| Crystal | Space group | System | Theory | Remark | Result |
|---|---|---|---|---|---|
| Ti(CH<sub>3</sub>)Cl<sub>3</sub>* → TiCl<sub>3</sub>* + CH<sub>3</sub>* on Si/Ti-terminated Ti<sub>5</sub>Si<sub>3</sub>(0001) | - | - | rev-vdW-DF2 | this method missed its lab check; the program warned about an electronic state; a stray imaginary mode, so a lower structure may lie near; it probably has a faster way to split | reaction barrier measured from the adsorbed reactant 0.21 eV |
| complex of one oxygen vacancy and 2 fluorine atoms near the a-La<sub>2</sub>O<sub>3</sub>/a-SiO<sub>2</sub> interface | - | 0.5 Å into the a-La<sub>2</sub>O<sub>3</sub> from interface 1 | HISS | one site in one model; not checked against measurements | ΔE of the passivation reaction with F<sub>2</sub> molecules as reference, E<sub>F</sub> = midgap of a-La<sub>2</sub>O<sub>3</sub> (ΔE < 0 exothermic) -10.71 eV; passivation reaction energy (negative if exothermic) from 2 HF, releasing H<sub>2</sub>, Fermi level at mid-gap of amorphous La<sub>2</sub>O<sub>3</sub> -4.63 eV |
| ruthenium monoaluminide (RuAl) | Pm-3m, #221 | random distribution of F on the Ru sublattice, concentration 24% on the ruthenium sublattice, 11.8 per 100 sites overall, frozen ions, orientationally averaged | r2SCAN + Kubo-Greenwood on PBEsol geometries | the lattice partly rebuilt itself on relaxing | residual electrical resistivity 158 μΩ·cm; specific residual resistivity of the defects ρ<sub>0</sub>/c 13 μΩ cm per % of sites |
| β-Si3N4(0001) with 6.0 NH2 and 6.0 NH per nm² | - | etch step (*N)GeF3 + HF(g) → *NH + GeF4(g) (HF breaking the last Ge-N back bond; once the site has reacted with 2 HF; Ge in place of the reacting Si atom; the site also has a dative bond to *NH; the site also has a dative bond to *NH2), 1.50 nm² cell | r2SCAN+rVV10 | the reference surface relaxed to a lower form | vacuum-aligned HOMO level of the starting slab -5.26 eV; vacuum-referenced lowest unoccupied eigenvalue of the slab prior to the step -1.10 eV |
| heavily Ge-doped In<sub>2</sub>O<sub>3</sub> (Ia-3) with 1.56% substitution on the In sublattice (4.8×10²⁰ cm⁻³) | - | periodic neutral impurity centers of point group -3, first coordination shell of 6 O, pristine r2SCAN lattice vectors, non-SOC calculation | LAK on r2SCAN geometries | the same calculation in HSE06 missed its lab check; another form is close in energy, and other methods may prefer it | E<sub>F</sub> − E<sub>V</sub> 2.679 eV; upward shift of the absorption onset energy 0.771 eV; optical effective mass of the conduction electrons 0.335 m_e; bare plasma frequency ω<sub>p</sub> 1.40 eV |
| α-cristobalite SiO<sub>2</sub>(101) slab with 4.9 single Si–OH groups per square nanometer of surface | - | reaction O-InMe(dmp)* + H2O → O-In(OH)(dmp)* + CH4 (co-reactant's ligand exchange; following O-H* + InMe2(dmp) → O-InMe(dmp)* + CH4; the grafted In is bonded to one O of the surface; dmp = 3-dimethylaminopropyl), lateral cell size 1.63 nm² | r2SCAN+rVV10 | - | position of the slab's highest filled level on the vacuum scale following the reaction and release of any volatile product -6.11 eV; slab ε<sub>LUMO</sub> referenced to the vacuum level (after the step, any evolved gas removed) -1.04 eV; μ<sub>after</sub> − μ<sub>before</sub> for the surface in this step (per cell, outward component, without any gaseous product) 0.23 e Å |
| ditantalum carbide (Ta<sub>2</sub>C) | P-3m1, #164 | interstitial Cr atom | PBEsol on r2SCAN geometries | not checked against measurements | dissolution energy of Cr, referenced to bulk Cr 4.86 eV |
| clean (0001) face of Al<sub>2</sub>O<sub>3</sub> in the alpha phase | - | surface O atom (bonded to 3 Al, and to S of the adsorbate; 0.1 Å below the adsorbate-free surface's top heavy atom) beside reacted SF4 (split into F3S (on O) and F (on Al)), surface coverage 0.73 nm⁻² | r2SCAN on r2SCAN+rVV10 geometries | other products may be lower | initial-state Bader charge of O (no core hole) -1.49 e; atoms-in-molecules (AIM) charge on O with the core vacancy present and its charge counted -0.90 e |